Nb₃TiC₂N₂ [No. 160], neutral H interstitial, 32 atoms/cell / TASK / electronic DOS in a window of about ±0.4 eV centered on the Fermi energy 0.275 states/eV per atom
Ge3SiC4 [P-6m2], neutral Si vacancy, 32-atom cell / r2SCAN+D3(BJ) / average outward relaxation of the first-neighbor shell around the defect 0.383 Å / largest displacement magnitude among host-lattice atoms 0.383 Å
SnCu₂SeTe₂ [No. 36] / PBEsol+D3 / formation energy from the elements -0.11 eV per atom
Sn₃TiS₆Se₂ [No. 164], neutral Se vacancy, 36 atoms per supercell, pure elements as reference / r2SCAN+D3(BJ) (remark: doubtful: it includes the strain energy of another functional's geometry) / E_form 1.61 eV
ZnIr₃Fe₂ [No. 123] / PBEsol+DMFT / largest long-lived d-shell local moment in the paramagnetic state 1.262 μB / maximum equal-time d-shell moment 2.147 μB / quasi-particle mass in units of the bare band mass 2.181
Sn₃Ge₃S₂Te₄ [No. 8] / HSE06 hybrid DFT / computed electronic gap between occupied and empty levels 0.080 eV
Mn₄NbZr [No. 216], Pb incorporated on the Nb sublattice, substituted fraction x = 1/4 / HSE06 hybrid DFT / electronic DOS in a window of about ±0.4 eV centered on the Fermi energy 0.572 states/eV per atom / spin polarization P close to the Fermi level 5.43 % / largest atomic spin magnetic moment 4.086 μB
BiLa₁₄Mg [No. 123], neutral La vacancy (site 2 of 5), 32 atoms per supercell, pure elements as reference / mBEEF (remark: doubtful: it includes the strain energy of another functional's geometry) / E_form 1.35 eV
SnTl₂MgS₄ [No. 121], Sb incorporated on the Sn sublattice, substituted fraction x = 1/4 / GGA-PBEsol (remark: doubtful: the moment doesn't fit the electron count, so bands are partly filled on this k-mesh) / total spin moment per cell 0.870 μB / largest atomic spin magnetic moment 0.123 μB
V6Mo [R-3], (11-20) surface, 16.7 Å film / r2SCAN+SOC / specific surface energy 3.08 J/m^2
W4SeS7 [Cm] / SCAN (remark: doubtful: it includes the strain energy of another functional's geometry) / E_mix (ref. WSe₂ and WS₂, both P63/mmc) 1.706 meV atom⁻¹
(100)-oriented PdRhFe surface [No. 129], 5.4 Å thick film / GGA-PBEsol / mean nearest-neighbour distance 2.459 Å / extent of the slab's atomic coordinates along the surface normal 3.952 Å / minimum distance between any two atoms 2.305 Å
NiAs-type AlAs, Cd incorporated on the Al sublattice, substituted fraction x = 1/24 / HSE06 hybrid DFT / ΔE_sub 1.37 eV
Ta2MoCrN4 [P-6m2], Sn substituting for Cr, 1 in 4 / PBEsol+DMFT / largest long-lived d-shell local moment in the paramagnetic state 1.069 μB / maximum equal-time d-shell moment 2.198 μB
(101)-oriented Co₄Mn surface [No. 87], 8.7 Å thick film / HISS / net spin moment 2.33 μB per atom
Cd5Hg7S12 [Pm] / MS0 (remark: doubtful: it includes the strain energy of another functional's geometry) / formation energy from the elements -0.35 eV per atom
GaPd₇As₂Te₂ [No. 139], I incorporated on the Te sublattice, substituted fraction x = 1/4 / r2SCAN-L (remark: doubtful) / ΔE_sub 0.33 eV
Co₁₃V₃ [No. 38], neutral Co vacancy (site 7 of 7), 32 atoms/cell / GGA-PBEsol (remark: doubtful: the average over energy may be far from the value at the Fermi level itself, and can even change the other way) / spin polarization P close to the Fermi level -27.06 %
LaFeCoB2 [I-4m2] / r2SCAN+rVV10 / electronic DOS in a window of about ±0.2 eV centered on the Fermi energy 0.377 states/eV per atom
Cs4RhO4 [C2/m] / DFT-LDA / largest atomic spin magnetic moment 1.494 μB
ordered Mg₀.₂Cd₀.₈Se₀.₄Te₀.₆ [No. 8] / GGA-PBEsol / computed energy band gap 0.72 eV
AuNiPd₂ [No. 123], Hg incorporated on the Au sublattice, substituted fraction x = 1/8 / r2SCAN meta-GGA (remark: doubtful: it includes the strain energy of another functional's geometry) / ΔE_sub -0.05 eV
Chevrel-phase Mo₆US₈ / HSE06 hybrid DFT / largest atomic spin magnetic moment 2.078 μB
SnMo₂V₃ [No. 65] / SCAN (remark: doubtful: it includes the strain energy of another functional's geometry) / formation energy from the elements -0.10 eV per atom